Simulation summary

Tl₃SbS₃ (R3m, rhombohedral) | r2SCAN | calculated widest gap near the Fermi level 1.500 eV | calculated gap between filled and empty levels 1.500 eV [expt.: band gap = 1.8 eV]
MgZn₇O₈ (Amm2, orthorhombic), neutral Mg on the Zn site (Mg_Zn) (site 3 of 4), 32-atom supercell | HSEsol | calculated widest gap near the Fermi level 2.706 eV | calculated gap between filled and empty levels 2.706 eV
wurtzite InN (P63mc), Ti substituting for In, 1 in 18 | LDA | calculated widest gap near the Fermi level 0.201 eV | calculated gap between filled and empty levels 0.000 eV [expt.: undoped InN (P63mc): band gap = 0.7 eV (300 K, direct)]
SiC (P3m1, trigonal), substitutional N on the C site (N_C) (site 1 of 5), 1 out of 20 | r2SCAN | calculated widest gap near the Fermi level 1.857 eV | calculated gap between filled and empty levels 0.000 eV [expt.: undoped SiC (6H, P63mc): band gap = 3.0 eV (300 K)]
cubic SrTiO₃, substitutional Ta on the Ti site (Ta_Ti), 1 out of 8 | PBEsol | calculated widest gap near the Fermi level 1.980 eV | calculated gap between filled and empty levels 0.000 eV [expt.: undoped SrTiO3 (cubic perovskite, Pm-3m): band gap = 3.2 eV]
HfSiC₂ (R3m, rhombohedral), substitutional In on the Si site (In_Si), 1 out of 7 | optB88-vdW | calculated widest gap near the Fermi level 1.371 eV | calculated gap between filled and empty levels 0.000 eV
Na₄AgCl₅ (Immm, orthorhombic), substitutional I on the Cl site (I_Cl) (site 2 of 3), 1 out of 15 | PBE0@PBE | calculated widest gap near the Fermi level 4.789 eV | calculated gap between filled and empty levels 4.789 eV
WMoS₃Te (P3m1, trigonal), substitutional Bi on the Te site (Bi_Te), 1 out of 4 | vdW-DF | calculated widest gap near the Fermi level 0.334 eV | calculated gap between filled and empty levels 0.000 eV
chalcopyrite LiInTe2 (I-42d), neutral Li interstitial, 32-atom cell | r²SCAN+D3(BJ) | calculated widest gap near the Fermi level 1.532 eV | calculated gap between filled and empty levels 0.000 eV [expt.: undoped LiInTe2 (tetragonal, I-42d): band gap = 1.5 eV (direct)]
Li₄AgF₅ (C2/m, monoclinic) | PBE | calculated widest gap near the Fermi level 2.807 eV | calculated gap between filled and empty levels 2.807 eV
CdZn₅S₆ (P3m1, trigonal), substitutional In on the Zn site (In_Zn) (site 3 of 5), 1 out of 15 | HSE06 | calculated widest gap near the Fermi level 1.843 eV | calculated gap between filled and empty levels 0.000 eV
Sc4InAl3N8 (C2/m) | PBE | calculated widest gap near the Fermi level 1.067 eV | calculated gap between filled and empty levels 1.067 eV
Li₆SbAsO₈ (P2, monoclinic), neutral O vacancy (V_O) (next to 1 As), 32-atom supercell | PBEsol+D3(BJ) | calculated widest gap near the Fermi level 2.684 eV | calculated gap between filled and empty levels 2.684 eV
ScBiO2Te (I4mm) | r2SCAN | calculated widest gap near the Fermi level 0.872 eV | calculated gap between filled and empty levels 0.872 eV
Al₃P₂As (Imm2, orthorhombic) | HSE06@PBE | calculated widest gap near the Fermi level 2.112 eV | calculated gap between filled and empty levels 2.112 eV
AlB₅N₆ (P31m, trigonal) | PBE | calculated widest gap near the Fermi level 5.155 eV | calculated gap between filled and empty levels 5.155 eV